1. KV3Sb5 (P6/mmm), compare: mixture: PBEsol against the same mixture PBEsol energy relative to the mixture of competing phases -48 meV per atom
2. MgGa3Ge (P4/nmm), compare: mixture: PBEsol against the same mixture PBEsol energy relative to the mixture of competing phases 54 meV per atom
3. LiPdH (P4/mmm), compare: mixture: PBEsol against the same mixture PBEsol energy relative to the mixture of competing phases 3 meV per atom
4. SrCoSi3 (I4mm), compare: mixture: PBEsol against the same mixture PBEsol energy relative to the mixture of competing phases 51 meV per atom